monoclinic Zn<sub>2</sub>Cd<sub>2</sub>MgO<sub>5</sub> (Cm, No. 8), neutral antisite Cd on the Zn sublattice, 30 atoms/cell; B3PW91; calculated widest gap in the density of states around E<sub>F</sub>: 2.129 eV; calculated energy gap between occupied and unoccupied states: 2.129 eV
trigonal In<sub>4</sub>P<sub>3</sub>As(11-20) surface (P3m1, No. 156), 6.3 Å slab; r2SCAN+D3(BJ)-ATM; calculated lowest direct band-gap energy E<sub>dir</sub>: 1.544 eV
monoclinic SnGe<sub>2</sub>SeTe<sub>2</sub> (Cm, No. 8); r2SCAN (remark: doubtful: it includes the strain energy of another functional's geometry); ΔH<sub>f</sub>: -0.1 eV/atom
orthorhombic HgSr<sub>2</sub>AsSb(010) surface (Cmc2<sub>1</sub>, No. 36), 16.7 Å slab; BLYP+D3 (remark: doubtful: it includes the strain energy of another functional's geometry); E<sub>surf</sub>: 1.0 J m⁻²